Simulation summary

When a (10-10)-oriented surface of Y6MnSn2 (No. 189) (t_film = 20.9 Å) is calculated with optB88-vdW, the work function φ is 2.66 eV.
We ran SOGGA on a (110)-oriented surface of Ti3TaRu2 (No. 123) (t_film = 8.6 Å) and found that its work function φ is 4.40 eV.
We ran vdW-DF-cx on a (110)-oriented surface of Sc5IrNi4 (No. 123) (t_film = 8.8 Å) and found that its work function φ is 3.07 eV.
We ran PBEsol on a (110)-oriented surface of Ti2Ag3 (No. 129) (t_film = 4.7 Å) and found that its work function φ is 4.33 eV.
When the (10-10) surface of Sc2ZrO (P63/mmc) (5.4 Å film) is calculated with HSE06, the work function φ is 3.08 eV.
When the (100) surface of DyRh2Si2 (I4/mmm) (4.0 Å film) is calculated with PBEsol, the work function φ is 4.30 eV.
When the (010) surface of PtPdSi2 (P21/m) (5.3 Å film) is calculated with r2SCAN+rVV10, the work function φ is 4.82 eV.
We ran SG4 on a (100)-oriented surface of Cu5Ge (No. 12) (t_film = 11.4 Å) and found that its work function φ is 4.15 eV.